DFT results

ωB97M-V/C-PCM//B3LYP-D4 gives the aqueous cleavage of the Si-N bond of SiF3-NHSiH3 (a cluster model of silicon nitride) by H3PO4 with H3O⁺ (3 further explicit waters, etchant at 1 mol/L, its parts already together, associative path) (remark: this method missed its lab check; in ωB97M-V/SMD it lies below a neighboring minimum, so is no barrier from that side) a Gibbs free energy of the first transition state (Si-O bond formation) relative to the separated reactants at 25 °C of 34.6 kJ/mol.
scalar-relativistic CCSD(T) gives an isolated pair of neutral Li and Ag atoms (lowest electronic state found, relative to the separate atoms) (remark: not checked against measurements) an interaction energy at a separation of 0.35 Å of 832.1 eV, an interaction energy at a separation of 0.4 Å of 583.2 eV, an interaction energy at a separation of 0.45 Å of 419.3 eV, an interaction energy at a separation of 0.5 Å of 309.1 eV, an interaction energy at a separation of 0.6 Å of 179.3 eV and an interaction energy at a separation of 0.7 Å of 110.1 eV.